Computed values

1. tetragonal TaRh2 (I4_1/amd): r2SCAN meta-GGA imaginary part of the interband dielectric function at 3 eV 28, imaginary part of the interband dielectric function at 5 eV 13
2. SrAgAl3 (Cmcm): r2SCAN meta-GGA volume-normalised absorption cross-section of a small spherical particle in water over 400–700 nm 16 μm²/μm³, volume-normalised absorption cross-section of a small spherical particle in water over 700–1350 nm 6.3 μm²/μm³
3. tetragonal La2TiPt4Si3 (P-4m2): r2SCAN meta-GGA La 5d electron count per atom (filled states) 2.3, centroid of the occupied La 5d PDOS (EF = 0) -2.72 eV, La 4f electron count per atom (filled states) 0.2, centroid of the occupied La 4f PDOS (EF = 0) -2.26 eV, Ti 3d electron count per atom (filled states) 2.9, centroid of the occupied Ti 3d PDOS (EF = 0) -2.06 eV
4. trigonal CoTeS (P3m1): r²SCAN+rVV10 (remark: metallic, and in good metals electrons carry most of the heat) B/G ratio 2.50, longitudinal wave velocity 3.68 km s⁻¹, shear-wave speed cs 1.88 km s⁻¹, average sound velocity 2.10 km s⁻¹, Debye temperature 236 K, theoretical minimum κL 0.59 W m⁻¹ K⁻¹